Q: What does HSE06 give for the Ag(i) defect in alpha-quartz GeO2 [P3_121] (remark: a lower state may be missing; a less sure level; less sure for a partly filled d or f shell; the host's gap may be too narrow; this method missed its lab check)?
A: The charge-state transition level (+/2+) referenced to the VBM is 0.90 eV and the charge-state transition level (+/2+) under the CBM is 4.69 eV.

Task: estimate the DD-PBE0 + transition-state theory with r2SCAN prefactors result for H_i in a-Ga-Zn-O (Ga:Zn = 5:1) (174-atom supercell, sample 2) (remark: a learned potential made the glass; the activation energy is too high, to judge by measurements).
Answer: lg(D / cm² s⁻¹) at 100 °C, Fermi level at EC, with trapping at charge -1 -28.5, lg(D / cm² s⁻¹) at 200 °C, Fermi level at EC, with trapping at charge -1 -22.8, lg(D / cm² s⁻¹) at 300 °C, Fermi level at EC, with trapping at charge -1 -19.2 and lg(D / cm² s⁻¹) at 400 °C, Fermi level at EC, with trapping at charge -1 -16.6

Q: What does RPBE//rev-vdW-DF2 give for the reaction tmm* → CH2CCH2* + CH2* on Hf/N-terminated HfN(100) (tmm: trimethylenemethane)?
A: The forward activation barrier from the adsorbed reactant is 2.14 eV.

Q: What does PBEsol on rescaled r2SCAN geometries give for an additional O atom in a-Ti42Si8N50 (in one cell, at the most stable site, with nearby atoms Si 1.64, Ti 2.10, Ti 2.21 Å away, without zero-point energy) (remark: not checked against measurements; a most stable site has a host atom moved to another place, and a lower one may have been missed; a learned potential made the glass)?
A: The solution energy per atom at the most stable site relative to triplet O2 gas is -5.04 eV.

Q: What does ωB97X-D3(BJ) give for an intermediate of the gas-phase ligand exchange Ni(CH2CHCH2)Cp + Al(N(CH3)2)3 → Ni(N(CH3)2)Cp + Al(CH2CHCH2)(N(CH3)2)2 (singlet, with both the reactant and the product bonds)?
A: The Al–C separation for the bond created by the reaction is 2.03 angstrom and the Mayer bond order of the Al–C bond formed in the reaction is 0.99.

Q: What does r2SCAN give for the Sb(Pd) defect in Pd2Si [P-62m] (most stable of the symmetry-inequivalent sites) (remark: not checked against measurements)?
A: The dissolution energy of Sb with elemental bulk Sb and Pd as reference states is 1.96 eV.

Task: estimate the result of a mean-field microkinetic model on RPBE//rev-vdW-DF2 (worse than guessing on published processes) for thermal Ir ALD (Ir(C2H4)2(acac) + O3) on Ir(100) (doses: 10 Pa for 2 s then 100 Pa for 10 s, with 5 s purges, acac: acetylacetonate) (remark: this model missed its lab check; the precursor already loosens a ligand as it lands; the model has no sink for the precursor's carbon, so any that stays limits growth; etching; that may be false, as this functional puts deposition too far uphill; etching may be this functional's error).
Answer: net number of Ir atoms deposited per unit area per cycle at 100 °C -1500 atoms/nm², net number of Ir atoms deposited per unit area per cycle at 200 °C -1.5e+07 atoms/nm², net number of Ir atoms deposited per unit area per cycle at 300 °C -1.2e+07 atoms/nm² and net number of Ir atoms deposited per unit area per cycle at 400 °C -1e+07 atoms/nm²

Task: estimate the HSE06 ΔSCF on r2SCAN+rVV10 geometries result for a Mo atom (in a molecule with no bond to the surface; bonded to 4 N) of intact adsorbed Mo(NtBu)2(NMe2)2 on α-cristobalite SiO2(101) slab terminated by 2.4 Me3SiO and 2.4 OH groups per nm² of surface (surface coverage 0.61 nm⁻²) (remark: not checked against measurements; one of several forms of this termination; less sure for a transition metal in a compound).
Answer: core-level Mo 3d5/2 binding-energy shift (relative to Mo bonded to 4 N in gaseous Mo(NtBu)2(NMe2)2) -0.63 eV

Q: What does r2SCAN give for an O atom (bonded to 1 In and 2 Zn; 3.20 Å from the defect) at an O vacancy holding one H (charge -1; as H on metal; the missing O was bonded to 1 Ga and 3 Zn; nearest metals Ga at 1.8 Å, Zn at 1.9 Å, Zn at 2.5 Å, Zn at 2.9 Å and Zn at 3.3 Å) in amorphous In-Ga-Zn oxide (In:Ga:Zn = 2:1:3) (remark: such values missed their lab check; a learned potential made the glass; it may ionize in a larger cell; metals trap two of the electrons, and in HSE06 such forms are almost never as stable as charge +1)?
A: The ¹⁷O quadrupole coupling C_Q (eQV_zz/h) is 5.41 MHz and the EFG asymmetry parameter η is 0.52.

Task: estimate the PBEsol result for Sn [I41/amd] (white-tin-type structure, in shear on (010) along [100], other stresses relaxed) (remark: the same calculation in r2SCAN missed its lab check; the structure may change to another form before the highest stress).
Answer: ideal shear strength (first maximum of the true stress) 2.00 GPa

Task: estimate the HSE06 result for the Sn(La) defect in hexagonal La2O3 [P-3m1] (M_tot = 0 μ_B at q = +1, M_tot = 1 μ_B at q = 0, metastable state at q = 0) (remark: one charge is never the lowest (negative U); one vibration describes it poorly; the host also self-traps holes; such values missed their lab check).
Answer: emission linewidth at 0 K for hole capture by the 0 charge state 0.41 eV

Task: estimate the DD-PBE0 on HSE06 geometries result for Ta on Hf's site next to Y on Hf's site in HfO2 [Pca21] (charge -1, spin 1/2, about C1 symmetry, nucleus: Hf with 7 O at 2.03 to 2.24 Å, 3.39 Å from the atom with the most spin) (remark: the electron may be partly the host's own).
Answer: local spin population from Voronoi analysis 0.007 electrons

Q: What does DD-PBE0 on HSE06 geometries give for the Co(Ti) defect in anatase TiO2 [I4_1/amd] (charge 0, spin 1/2, about C2v symmetry, nucleus: Ti with 6 O at 1.94 to 1.96 Å, 3.74 Å from the atom with the most spin, mean of 2 alike) (remark: a lower, rearranged state exists)?
A: The local spin population from Voronoi analysis is 0.004 electrons.

Task: estimate the RPBE on rescaled r2SCAN geometries result for an unsupported 0.7-nm-thick nanosheet with (110) faces, made of Nb [Im-3m] (3 atomic planes, ordered array of 6.4 F adatoms per nm² on the upper surface) (remark: not checked against measurements).
Answer: fluorine adsorption energy ΔE_ads per adatom (referenced to ½ F2, negative if favorable, without zero-point correction) -4.39 eV

Task: estimate the r2SCAN+rVV10 result for a Cl atom (in C2H6ClSi; bonded to Si, and to Si of the surface) of reacted SiMe3Cl (split into C2H6ClSi (on C and Si) and CH3 (on Si)) on bare 4H-SiC(11-20) (coverage 0.93 per nm²) (remark: other products may be lower).
Answer: internuclear distance of the chlorine-silicon bond 2.20 angstrom, interatomic distance of the Cl-Si bond (adsorbate to substrate) 2.29 angstrom and height h above the top non-H atom of the adsorbate-free slab 1.8 angstrom

Task: estimate the DD-RSH-CAM result for the Ce(B) defect in zinc-blende BP (remark: not checked against measurements).
Answer: ZPL (h⁺ capture at q = 0) 0.99 eV, relaxation energy for hole capture in charge state 0 0.10 eV, average phonon energy for hole capture in charge state 0 53 meV, lower bound on the HR factor for hole capture at charge 0 1.8, classical activation barrier to radiationless hole capture at a centre of charge 0 2.00 eV and Eem (radiative h⁺ capture, initial charge 0) 0.89 eV

Task: estimate the r2SCAN ΔSCF on HSE06 geometries result for an N atom (bonded to 3 Ga at 1.86 to 2.02 Å and 1 Al at 1.91 Å; 3.2 Å from the defect's centre; 1.7 Å into the Al0.25Ga0.75N from the interface at the N face (000-1) of GaN) at an N vacancy (charge +3; 1.6 Å into the Al0.25Ga0.75N from the interface at the N face (000-1) of GaN) in a stack of Al0.25Ga0.75N grown pseudomorphically on GaN(0001) (remark: atoms' shifts narrowly missed their lab check; one small model of the interface; the alloy is an ordered stand-in).
Answer: XPS binding-energy shift of N 1s from the same atom's defect-free value 1.26 eV

Q: What does PBEsol on rescaled r2SCAN geometries give for mode I cleavage on (001) in IrSi [Pnma] (MnP structure, setting with c > a > b, interlayer spacing 0.79 Å at the cut, Si termination on both surfaces) (remark: not checked against measurements; may be of another magnetic state)?
A: The work of cleavage into two relaxed (1×1) surfaces is 4.97 J m-2, the ideal work of separation W_sep to create two unrelaxed surfaces is 5.36 J m-2 and the critical stress σc for rigid cleavage, estimated at the r²SCAN peak-stress opening is 36.6 GPa.

Q: What does r2SCAN give for a Ga atom (bonded to 4 O; 3.23 Å from the defect) at an O vacancy with one H 3.6 Å away (charge -1; as H on metal; the missing O was bonded to 2 Ga and 1 Zn; the metals nearest to the vacant site are Ga at 1.5 Å, Ga at 1.6 Å, Zn at 2.1 Å, Ga at 3.2 Å and Ga at 3.2 Å) in amorphous Ga-Zn oxide (Ga:Zn = 2:1) (remark: not checked against measurements; a learned potential made the glass; metals trap two of the electrons; includes a lasting rearrangement of the glass; without the cell's charged background, about 0.2 eV higher per unit of positive charge; with the core hole its sign may differ)?
A: The initial-state Ga 1s core-level shift (CLS) from the mean Ga binding energy in the defect-free film is 0.36 eV and the initial-state Ga 1s core-level binding energy shift relative to the same atom in the defect-free structure is 0.04 eV.

Task: estimate the ωB97M-V/SMD//B3LYP-D4 result for Ga–As bond cleavage in Ga(OH)2(H2O)-AsH2 (a cluster model of GaAs) by HCl in aqueous solution (via initial addition of the incoming ligand to the metal, 1 M etchant as a preformed complex, 3 added explicit waters) (remark: this method missed its lab check; includes the metal's uptake of water; the metal may hold too few waters).
Answer: Gibbs free energy of the reactant complex relative to the separated reactants at 25 °C -30.0 kJ mol⁻¹, first transition-state free energy referenced to the reactants at infinite separation (gallium–chlorine bond formation, 25 °C) -11.6 kJ mol⁻¹, G(first intermediate) − G(separated reactants) at 25 °C (intermediate with the bond intact and a new non-water group on the metal) -54.4 kJ mol⁻¹, relative Gibbs energy of TS2 (hydrogen transfer, 25 °C, separated reactants as zero) 26.8 kJ mol⁻¹, Gibbs free energy of the second intermediate (bond intact, new non-water ligand on the metal) relative to the separated reactants at 25 °C -20.0 kJ mol⁻¹ and relative free energy of the product complex (PC) at 25 °C, with the sum of the isolated reactants set to zero -38.3 kJ mol⁻¹

Q: What does RPBE on r2SCAN geometries give for Ge interstitial migration in NiSi2 [Fm-3m] (remark: not checked against measurements)?
A: The migration energy for three-dimensional diffusion is 0.97 eV and the highest saddle-point energy along the Ge diffusion path relative to bulk Ge is 4.89 eV.

Task: estimate the r2SCAN result for an ordered alloy with boron at a site fraction x = 1/8 on the indium sublattice of InP [F-43m] (electrically neutral F-43m cell of In7BP8, tensile test along [111], fully relaxed apart from the imposed strain) (remark: not checked against measurements; the structure may change to another form before the highest stress; earlier instabilities weren't tested).
Answer: nominal tensile strain at the stress maximum 21.4 % and change in ideal tensile strength relative to the pure host -13.9 %

Task: estimate the RPBE on rescaled r2SCAN geometries result for the V_C–F complex in Ti2AlC [P6_3/mmc] (vacancy creation plus F insertion beside 6 Ti, HF dissociating to supply F and give off H2, removed C at the pure element's chemical potential) (remark: not checked against measurements).
Answer: solution energy without ZPE correction 1.95 eV and energy of solution corrected for zero-point vibrations using r2SCAN frequencies 1.90 eV

Q: What does LAK on r2SCAN geometries give for an In atom (with a share of the trapped electrons; neighbours O at 2.10, 2.20, 2.25 and 2.63 Å; nearest metal In at 2.83 Å; 4.36 Å from the defect) at interstitial H (charge -1; as a hydroxyl; nearest metals Zn at 2.5 Å, Zn at 2.6 Å, In at 2.8 Å, Ga at 2.9 Å and Zn at 3.1 Å) in low-density a-InGaZnO4 (ρ = 5.24 g/cm³) (remark: such values missed their lab check, which had only other elements; a learned potential made the glass; the structure isn't a minimum in HSE06; metals trap two of the electrons, and in HSE06 such forms are almost never as stable as charge +1)?
A: The QCC C_Q for In-115 is -373 MHz and the EFG asymmetry parameter η is 0.72.